Computed values

Q: What does RPBE give for nickel at the coincidence-lattice interface between Mo(110) and the Si-terminated (111) face of cubic 3C-SiC (one solute atom per 0.84 nm², matched at 6:5 surface cells, rotated by 19.5°, SiC strained by 2.3% and 0.2%) (remark: the same calculation in r2SCAN missed its lab check; an idealized interface, with no sites tried inside the SiC)?
A: The solute-induced change in the work of separation per solute atom in the Rice-Wang model, solute on the Mo side after fracture (negative = embrittling) is -0.50 eV.

Q: What does DFT-r2SCAN give for Pt at the Cu(111)/Ta2N(0001) coincidence interface (trigonal Ta2N, Ta-terminated) (one solute atom per 0.72 nm², matched at 13:9 surface cells, rotated by 13.9°, Ta2N strained by -1.2% and -1.2%) (remark: this method missed its lab check; an idealized interface, with no sites tried inside the Ta2N; the conductor would break within itself first)?
A: The solute-induced change in the work of separation per solute atom in the Rice-Wang model, solute on the Ta2N side after fracture (negative = embrittling) is -0.34 eV and the change in interfacial work of separation ΔW_sep per area, solute on the Ta2N side after fracture is -0.08 J m⁻².